Computed values

- 3C-carborundum, Nb substitutional on C, q = +3, Nb displaced from the lattice site on relaxation, similar to a vacancy–interstitial complex: r²SCAN smallest eigenvalue of the on-site force-constant matrix of Nb 24.8 eV/Å², middle eigenvalue of the on-site force-constant matrix of Nb 37.5 eV/Å², on-site force constant of Nb along the stiffest direction 37.5 eV/Å²